{"compound": "amorphous SiO2 with 4.1×10¹⁴ OH/cm²", "system": "tricarbonyl(2,3-dimethylbutadiene)ruthenium adsorbed on a full inhibitor layer of bis(dimethylamino)dimethylsilane (bound by SiMe2(NMe2)2 + H* → SiC4H12N* + C2H7N; 2.1 per nm²), 1.45 nm² cell", "method": "transition-state theory on ωB97M-V//r2SCAN+rVV10", "remark": "not checked against measurements; one patch of a glass that a learned potential made; the slab has a lower form; with estimated vibrations", "Arrhenius activation energy E_a,des for desorption of the intact molecule, T = 250 °C [eV]": 0.70, "log10[k_des,mol (s⁻¹)] at 150 °C": 10.1, "log10[k_des,mol (s⁻¹)] at 250 °C": 11.7, "log10[k_des,mol (s⁻¹)] at 350 °C": 12.8}